First-principles data

1. RbNaTcF6 (P-31c): r2SCAN E above hull 24 meV per atom, crystal binding energy relative to isolated atoms 4.30 eV atom⁻¹, volumetric mass density 3.20 g/cm³
2. orthorhombic BaMg5Al2 (Immm): r2SCAN cell volume per atom 26.2 Å³ per atom
3. W2N (P63/mmc): r2SCAN shortest W–N distance 2.18 angstrom
4. rhombohedral K6HgF8 (R-3): r2SCAN avg. Bader vol. (K) 18.7 Å³, avg. Bader vol. (Hg) 17.5 Å³, avg. Bader vol. (F) 16.6 Å³
5. monoclinic Sn3GeO5 (P2_1): r2SCAN average Sn Bader charge 1.40 e, average Ge Bader charge 2.44 e, average O Bader charge -1.33 e
6. γ-LiFeO2 (I41/amd): r2SCAN+U EFG tensor eigenvalue V_zz for O -4.52 ×10²¹ V/m², O-site field-gradient asymmetry parameter 0.82, O quadrupolar coupling magnitude 2.80 MHz, highest-frequency O NQR line 0.762 MHz
7. tetragonal ZrNb2Al5 (I4/mmm): r2SCAN unscreened Drude plasma frequency ħω_p 3.92 eV, unscreened plasma energy (minimum over polarisation directions) 2.74 eV, lowest bulk plasmon energy 17.58 eV, solar absorptance of an opaque sample 42 %, luminous transmittance T_lum for a 10 nm thin film 19 %, hyperbolic bandwidth 0.00 eV
8. K2TlMnCl8 (P-1): r2SCAN+U+rVV10 m_h at 2° to [100] 1.7 mₑ, effective mass of holes in a direction inclined at 22° to [1−1−1] 27 mₑ, effective mass of holes in a direction inclined at 15° to [01−1] 47 mₑ
9. NH4TcO4 (I41/a): r2SCAN+rVV10 EFG tensor eigenvalue V_zz for O 3.66 ×10²¹ V/m², O-site field-gradient asymmetry parameter 0.06, O quadrupolar coupling magnitude 2.26 MHz, highest-frequency O NQR line 0.678 MHz
10. monoclinic Ga4GeSe7 (Pc): HSE06 theoretical bandgap energy 2.58 eV
11. tetragonal Pb2HfO6 (P4_2/mnm): r2SCAN EFG tensor eigenvalue V_zz for Pb 13.4 ×10²¹ V/m², Pb-site field-gradient asymmetry parameter 0.16, EFG tensor eigenvalue V_zz for Hf 17.7 ×10²¹ V/m², Hf-site field-gradient asymmetry parameter 0.48, Hf quadrupolar coupling magnitude 1443 MHz, highest-frequency Hf NQR line 302 MHz
12. C7H5NOS (P-1): r2SCAN+rVV10 shortest H–N distance 1.04 angstrom, shortest C–H distance 1.08 angstrom, shortest C–O distance 1.25 angstrom, d_NN(C–C) 1.38 angstrom, shortest N–S distance 1.69 angstrom